DFT results

Within HSE06, the N-Ge pair (NO–GeLa) in hexagonal lanthanum oxide (charge +1, spin 1/2, on the O site with 4 La at a mean 2.39 Å, about C1 symmetry, nucleus: La with 6 O at 2.35 to 2.75 Å and 1 N at 2.61 Å, 2.61 Å from the atom with the most spin) (remark: this charge is never the stable one; the isotropic part lacks core polarization) is found to have an isotropic ¹³⁹La hyperfine coupling a of 2.57 MHz and an axial ¹³⁹La hyperfine coupling b (A∥ = a + 2b) of 7.66 MHz.